compound & system & method & remark & transition-state energy (relative to the separated reactants) [eV] & activation barrier (from the adsorbed state) [eV] & reaction energy (from the separated reactants to the adsorbed products) [eV] & reaction energy (from the separated reactants to the separated products) [eV] \\
\hline
methylated amorphous SiO2 (a model of SiOCH), with 2.8 Si-CH3 and 1.4 OH per nm² & reaction O-[C3H9Si]* + Ru(EtCp)(dmpd) → O-Ru(EtCp)* + [C3H9Si]dmpd (Ru(EtCp)(dmpd) = (2,4-dimethylpentadienyl)(ethylcyclopentadienyl)ruthenium) at a full inhibitor layer of (dimethylamino)trimethylsilane (bound by SiMe3(NMe2) + H* → SiC3H9* + C2H7N; 0.7 per nm²), 1.45 nm² cell & rev-vdW-DF2//r²SCAN+rVV10 & not checked against measurements; one patch of a glass that a learned potential made; the slab may have a lower form & 2.62 & 3.24 & 1.29 & 2.80 \\